Computed values

CAM-B3LYP predicts that Ag1 K1 O2 [C2/m] (remark: doubtful: it includes the strain energy of another functional's geometry) has an energy relative to the Pmmm structure of -4.00 meV/atom.
HISS+SOC gives Al1 Hf2 Zn1 [Amm2] (remark: doubtful: it includes the strain energy of another functional's geometry) an energy relative to the Pmmm structure of -101.5 meV/atom.